Simulation summary

Task: estimate the HSE06 result for KNa2N9 [C2/m, No. 12] (remark: doubtful: it includes the strain energy of another functional's geometry).
Answer: energy of mixing ΔE_mix (reference states: KN3 and NaN3, both in space group R-3m) 5.843 meV atom⁻¹